Calculated properties

compound & space group & case & functional & remark & result \\
\hline
ZnSiN2 & R-3m & - & hybrid DFT (HSE06) & - & computed E$_{gap}$ 3.71 eV \\
LaFeGa5 & P4/mmm & - & hybrid DFT (HSE06) & not the ground state; doubtful & ΔH$_f$ -0.17 eV per atom \\
Sn$_2$ScSbS$_5$ & R3m & - & rVV10 & - & ΔH$_f$ -0.89 eV per atom \\
B$_4$P$_2$AsSb & R3m & - & DFT (PBEsol) & - & ΔH$_f$ -0.03 eV per atom \\
TiSnO$_4$ & I$\bar{4}$m2 & (001) plane strained biaxially by +3% & rigid-ion Morse (force field) & - & E$_{strain}$ 21.83 meV per atom; ⟨σ$_∥$⟩ (tension positive) 9.108 GPa \\
BeMgZn$_2$S$_4$ & P$\bar{4}$2m & (100) plane strained biaxially by -1% & DD-r2SCANH & - & computed smallest direct gap 4.870 eV \\
Ni$_2$CuIn$_4$ & I4/mmm & - & DFT (PBEsol) & - & VRH shear modulus G 44.36 GPa; isotropic Young's modulus in the Voigt–Reuss–Hill (VRH) scheme 116.8 GPa; elastic stiffness c11 146.1 GPa; elastic stiffness c12 86.14 GPa; elastic stiffness c13 85.43 GPa; elastic stiffness c33 151.2 GPa \\
Ba2CuNiGe6 & Amm2 & - & DFT (PBEsol) & without LO-TO splitting & highest-frequency Γ mode without LO–TO splitting 219 cm-1 \\